G0W0@r2SCAN gives lithium magnesium technetium nitride (LiMg2TcN4) (Pmn2_1) (start: r²SCAN) a lowest direct r2SCAN+G0W0 bandgap of 3.81 eV and a lowest direct bandgap relative to the fundamental bandgap (one-shot GW from r2SCAN) of 0.07 eV. r2SCAN+rVV10 with independent particles and HSE06's gap, at long wavelengths gives Y4CdBr12 (C2/m) an independent-particle birefringence Δn in the long-wavelength limit of 0.203 and an independent-particle refractive index in the long-wavelength limit of 1.98. r2SCAN+D4 predicts that Hf1 S1 Se1 (P-3m1) (temperature: 300) has a r2SCAN BTE 4ph share of heat-carrying phonon scattering at T = 300 K of 6 % and a phonon MFP at 50% of cumulative κL at 300 K from the Boltzmann transport equation with r2SCAN of 77.6 nm. Boltzmann equation in PET-MAD, on a structure that the potential relaxed and DFT didn't predicts that sodium cuprate(III) (Cmcm) (temperature: 300) has a coherence (tunnelling) conductivity normalised to total κL at 300 K (BTE, MLIP force constants) of 4 %, a relative weight of the four-phonon channel in the scattering of phonons that carry heat, from MLIP-based Boltzmann transport at 300 K of 15 % and a cutoff MFP giving half of the total lattice thermal conductivity at 300 K by the BTE with a machine-learned force field of 10.1 nm. r2SCAN+rVV10 gives cesium tin hydride (CsSnH3) (Cm) a ρ_calc of 3.46 g/cm3, a formation energy with respect to competing phases of 50 meV per atom and an energy of cohesion of 2.39 eV per atom. DFT (r2SCAN) predicts that lanthanum copper antimonide (La3Cu3Sb4) (I-43d) has a magnetic moment of 0.0 Bohr magnetons per atom. optB86b-vdW predicts that cadmium iodide (P4_2/nmc) has a ρ_calc of 4.99 g/cm3 and a formation energy with respect to competing phases of 21 meV per atom. As measured, CdI2 (α (C6), P-3m1) has a density of 5.67 g/cm³. r2SCAN+rVV10 predicts that PbAl(OH)2F3 (P-1) has a magnetic moment of 0.0 Bohr magnetons per atom.